monoclinic Rb<sub>2</sub>Mo<sub>3</sub>Tc<sub>3</sub>Sb<sub>3</sub>Se<sub>3</sub> (Pm), without spin polarization
functional: r²SCAN+rVV10
formation energy per atom: -0.5 eV atom⁻¹

monoclinic LuGeSe<sub>3</sub> (P2<sub>1</sub>/c)
functional: HSE06+D3
formation energy per atom: -1.1 eV atom⁻¹

IrPb (P63/mmc)
functional: GGA-PBEsol
formation energy per atom: 0.3 eV atom⁻¹

trigonal Zr<sub>7</sub>C<sub>3</sub>Te<sub>6</sub> (P-31m)
functional: OFR2
formation energy per atom: -0.9 eV atom⁻¹

cubic Bi<sub>3</sub>IrO<sub>6</sub> (Ia-3)
functional: HSE06 hybrid DFT
formation energy per atom: -0.8 eV atom⁻¹

PdGeAs (P213)
functional: r2SCAN meta-GGA
formation energy per atom: -0.2 eV atom⁻¹

Sr23SnSi8O40 (P4)
functional: r2SCAN meta-GGA
formation energy per atom: -3.2 eV atom⁻¹

orthorhombic NaInGeSe<sub>4</sub> (Pnma)
functional: r²SCAN+rVV10
formation energy per atom: -0.7 eV atom⁻¹

hexagonal beryllium monoxide (BeO) (P6<sub>3</sub>mc)
functional: r2SCAN meta-GGA
formation energy per atom: -3.0 eV atom⁻¹
experiment: BeO (wurtzite, P63mc): formation enthalpy = -609.6 kJ/mol (298 K)

GdSn2TaV8O28 (P21)
functional: r2SCAN meta-GGA
formation energy per atom: -2.6 eV atom⁻¹

cubic Zr<sub>3</sub>Ni<sub>3</sub>Sb<sub>4</sub> (I-43d)
functional: r2SCAN meta-GGA
formation energy per atom: -0.7 eV atom⁻¹

PrNiB (P4/nmm)
functional: MS2
formation energy per atom: -0.3 eV atom⁻¹

Hf19C12Te5 (P-62m)
functional: r2SCAN meta-GGA
formation energy per atom: -0.9 eV atom⁻¹

tetragonal LaAgOSe (P4/nmm)
functional: r2SCAN meta-GGA
formation energy per atom: -2.2 eV atom⁻¹

trigonal BaPbSb<sub>2</sub>(PO<sub>4</sub>)<sub>4</sub>(P<sub>2</sub>O<sub>7</sub>) (P3)
functional: r²SCAN+rVV10
formation energy per atom: -2.2 eV atom⁻¹

hexagonal W<sub>2</sub>IrN (P-6m2)
functional: r2SCAN meta-GGA
formation energy per atom: -0.4 eV atom⁻¹

Na2Zn11S12 (P-4m2)
functional: r2SCAN meta-GGA
formation energy per atom: -1.0 eV atom⁻¹

trirutile Cr<sub>2</sub>WO<sub>6</sub>
functional: r²SCAN+U
formation energy per atom: -2.3 eV atom⁻¹

rhombohedral Sc<sub>3</sub>AlO<sub>6</sub> (R3)
functional: r2SCAN meta-GGA
formation energy per atom: -3.7 eV atom⁻¹

trigonal CsBa<sub>6</sub>ScRu<sub>4</sub>O<sub>18</sub> (P3m1)
functional: r²SCAN+rVV10
formation energy per atom: -2.4 eV atom⁻¹

Cs4IrSi22 (P42/mmc)
functional: r2SCAN meta-GGA
formation energy per atom: 0.0 eV atom⁻¹

monoclinic AgAlF<sub>6</sub> (C2/m)
functional: r²SCAN+rVV10
formation energy per atom: -2.4 eV atom⁻¹

rhombohedral AgAl<sub>12</sub> (R-3)
functional: r2SCAN meta-GGA
formation energy per atom: 0.0 eV atom⁻¹

hexagonal CuNi<sub>2</sub>SnTe<sub>2</sub> (P6<sub>3</sub>/mmc)
functional: r2SCAN meta-GGA
formation energy per atom: -0.1 eV atom⁻¹